r²SCAN+rVV10 gives a single adatom of Mo on the Ru(0001) substrate capped with one pseudomorphic Ir layer (remark: the added element's arrangement is assumed) a distance to the nearest Ir atom (at the easiest hop's saddle) of 2.29 Å, a height above the clean surface's outermost atom (at the easiest hop's saddle) of 1.79 Å, a Bader charge (at the easiest hop's saddle) of 0.79 e and a magnitude of its Hirshfeld spin moment (at the easiest hop's saddle) of 0.00 μB.